Calculated properties

orthorhombic Al₈P₅Sb₃ in Amm2, orthorhombic, neutral Sb vacancy defect (site 1 of 2), 32-atom cell by HSE06 -> theoretical maximum bandgap in the neighbourhood of the Fermi energy 0.438 eV, theoretical energy gap between occupied and unoccupied states 0.438 eV, M_tot per cell 1 μ_B, largest atomic spin magnetic moment 0.094 μ_B
tetragonal Ti₄TaRu₃Al₂ in P4mm, tetragonal, neutral Ru-on-Al antisite defect (next to 4 Al, 2 Ru and 8 Ti), 40-atom cell, from the pure elements by PET-OMAD-S (machine-learned potential) -> energy of formation -0.95 eV
beta-tellurium trioxide, Ta-for-Te substitution, 25% Ta by r2SCAN -> M_tot per cell 1 μ_B, largest atomic spin magnetic moment 0.142 μ_B
BaCN2 in R-3c, Ca substituting for Ba, 1 in 12 by r2SCAN -> ΔE_sub -0.04 eV
monoclinic Zr₃FeCu(1 1 0) slab in C2/m, monoclinic, 9.1 Å film by HSE06 -> theoretical band gap 0.00 eV
rhombohedral HfZrCu₆(112̄0) slab in R3̄, rhombohedral, 3.7 Å film by r2SCAN -> electron work function 4.69 eV
orthorhombic LaPtAl in Pnma, orthorhombic by PET-OMAD-S (machine-learned potential) -> mean atomic volume 21.0 Å³ per atom
BiFeO3 in R-3, Zn substituting for Bi, 1 in 8 by PBEsol (remark: doubtful) -> ΔE_sub -0.99 eV